Simulation summary

Formula  Space group  System  lab value  Functional  Remark  Result
ordered Ba₀.₅Sr₀.₅Pd₂Si₂(0 0 1) slab  #123  -  -  r²SCAN  -  E_vac − EF 1.19 eV
MnTiV₄O₁₄  #2  -  -  r2SCAN+U  the magnetic order is undecided  magnetic moment per atom 0.15 μ_B/atom
Ti₃O  #180  -  -  r²SCAN  -  compression modulus 164 GPa
Ca3Cd2As2S2  R-3m  -  -  HSE06  -  calculated minimum vertical gap between the valence and conduction bands 2.01 eV
calcium ferrite-type magnesium aluminium oxide  #62  -  MgAl2O4 (spinel, Fd-3m): static permittivity = 8.4 (single crystal, 100 Hz to 100 kHz)  HSEsol  -  static dielectric constant 14.5
Cu₂₃O₁₂(0 0 1) slab  #16  -  -  r2SCAN+U+rVV10  -  surface energy σ 0.59 J m⁻²
Ca₄La₂Ga₅Hf₂Si₄BO₂₈(1 0 0) slab  #5  against: SiC  -  HSE06, as a correction to r2SCAN  -  ionisation energy calculated with HSE06 7.97 eV; electron affinity (EA) from the HSE06 hybrid functional 2.07 eV
NaUO₃ (sodium uranate(V))  #62  -  -  r²SCAN  -  G-modulus 58 GPa; modulus of elasticity 144 GPa
ordered Rb₀.₅K₀.₅Ca₂Cl₅  #12  -  -  r2SCAN+rVV10  -  E_form -2.64 eV atom⁻¹
Sr₄Ti₂GeO₁₀  #139  -  -  HSE06  -  average volume per atom 12.3 Å³ per atom
Tm₃Bi₁₃O₂₄  #1  -  -  r²SCAN  -  E_form -1.76 eV atom⁻¹
Mo₉O₂₃F₈(1 0 0) slab  #7  -  -  r2SCAN+U+rVV10  -  surface energy σ 0.19 J m⁻²
Ga2SeS2  Cmc21  -  -  G0W0 with spin-orbit coupling  -  calculated electronic band gap 2.37 eV
LiTb₄Ni(0 1 0) slab  #36  -  -  r²SCAN  -  E_vac − EF 3.16 eV
Fe₅Co₄Si(11-20) slab  #166  -  -  r²SCAN  -  surface energy σ 2.59 J m⁻²
BaAu₂O₄  #88  -  -  HSE06  -  calculated minimum vertical gap between the valence and conduction bands 3.12 eV; calculated Eg^SOC 3.02 eV